Simulation summary

| compound | space group | theory | result |
|---|---|---|---|
| Cr2FeIr3 | No. 65 | r2SCAN | EFG V_zz (Cr) -1.18 ×10²¹ V/m²; electric field gradient asymmetry η at the chromium nucleus 0.20; magnitude of the Cr quadrupole coupling constant 4.29 MHz; highest pure quadrupole resonance frequency of chromium 2.16 MHz; EFG V_zz (Fe) -1.09 ×10²¹ V/m²; electric field gradient asymmetry η at the iron nucleus 0.82 |
| BaCeO6SrZr | No. 2 | r2SCAN | EFG V_zz (Ba) -4.72 ×10²¹ V/m²; electric field gradient asymmetry η at the barium nucleus 0.72; magnitude of the Ba quadrupole coupling constant 27.0 MHz; highest pure quadrupole resonance frequency of barium 14.6 MHz; EFG V_zz (Sr) -6.79 ×10²¹ V/m²; electric field gradient asymmetry η at the strontium nucleus 0.26 |
| Fe3GeSc2 | No. 194 | r2SCAN | EFG V_zz (Ge) -4.54 ×10²¹ V/m²; electric field gradient asymmetry η at the germanium nucleus 0.00; magnitude of the Ge quadrupole coupling constant 21.5 MHz; highest pure quadrupole resonance frequency of germanium 3.59 MHz |
| CaNi3B2 | P6/mmm | r2SCAN | EFG V_zz (Ca) 5.68 ×10²¹ V/m²; electric field gradient asymmetry η at the calcium nucleus 0.00; magnitude of the Ca quadrupole coupling constant 5.60 MHz; highest pure quadrupole resonance frequency of calcium 1.20 MHz; EFG V_zz (Ni) 1.43 ×10²¹ V/m²; electric field gradient asymmetry η at the nickel nucleus 0.00 |
| F6HfMn | No. 225 | r2SCAN+U | EFG V_zz (Mn) 0.00 ×10²¹ V/m²; EFG V_zz (Hf) -0.005 ×10²¹ V/m²; electric field gradient asymmetry η at the hafnium nucleus 0.00; magnitude of the Hf quadrupole coupling constant 0.444 MHz; highest pure quadrupole resonance frequency of hafnium 0.095 MHz; EFG V_zz (F) 6.67 ×10²¹ V/m² |
| Br2ClI3K6 | No. 12 | r2SCAN+rVV10 | EFG V_zz (Br) -2.38 ×10²¹ V/m²; electric field gradient asymmetry η at the bromine nucleus 0.00; magnitude of the Br quadrupole coupling constant 17.8 MHz; highest pure quadrupole resonance frequency of bromine 8.90 MHz; EFG V_zz (Cl) -0.71 ×10²¹ V/m²; electric field gradient asymmetry η at the chlorine nucleus 0.02 |
| TlYGeCl6 | P312 | r2SCAN+rVV10 | EFG V_zz (Tl) -0.081 ×10²¹ V/m²; electric field gradient asymmetry η at the thallium nucleus 0.00; EFG V_zz (Y) 0.36 ×10²¹ V/m²; electric field gradient asymmetry η at the yttrium nucleus 0.00; EFG V_zz (Ge) 0.058 ×10²¹ V/m²; electric field gradient asymmetry η at the germanium nucleus 0.00 |
| MgRhZn6 | P6/mmm | r2SCAN | EFG V_zz (Zn) 6.05 ×10²¹ V/m²; electric field gradient asymmetry η at the zinc nucleus 0.27; magnitude of the Zn quadrupole coupling constant 17.9 MHz; highest pure quadrupole resonance frequency of zinc 5.28 MHz |
| Ge4Mn3RuY2 | No. 115 | r2SCAN | EFG V_zz (Y) -2.34 ×10²¹ V/m²; electric field gradient asymmetry η at the yttrium nucleus 0.01; EFG V_zz (Ru) 0.06 ×10²¹ V/m²; electric field gradient asymmetry η at the ruthenium nucleus 0.00; magnitude of the Ru quadrupole coupling constant 0.635 MHz; highest pure quadrupole resonance frequency of ruthenium 0.191 MHz |
| LiHoP4O12 | C2/c | r2SCAN | EFG V_zz (Li) -0.177 ×10²¹ V/m²; electric field gradient asymmetry η at the lithium nucleus 0.30; magnitude of the Li quadrupole coupling constant 0.171 MHz; highest pure quadrupole resonance frequency of lithium 0.087 MHz |
| ReH2Cl6 | C2/c | r2SCAN+rVV10 | EFG V_zz (Re) 8.88 ×10²¹ V/m²; electric field gradient asymmetry η at the rhenium nucleus 0.05; magnitude of the Re quadrupole coupling constant 416 MHz; highest pure quadrupole resonance frequency of rhenium 125 MHz; EFG V_zz (H) 2.20 ×10²¹ V/m²; electric field gradient asymmetry η at the hydrogen nucleus 0.01 |
| Am3FeO6 | No. 36 | r2SCAN+U | EFG V_zz (Fe) -5.12 ×10²¹ V/m²; electric field gradient asymmetry η at the iron nucleus 0.73 |